Calculated properties

According to LDA, CNTi$_{4}$ in #119 (+1% [100] uniaxial strain) has a density of states within about 0.2 eV of the Fermi level of 0.526 states/eV per atom, an energy relative to the unstrained cell of 1.514 meV/atom and a uniaxial stress, positive in tension of 3.753 GPa.
According to PBE, Sc2O2Se in I4/mmm has a lattice constant a of 3.627 Å, a lattice constant c of 11.39 Å, a density of 4.450 g/cm³ and a mean distance to the nearest neighbour of 2.294 Å.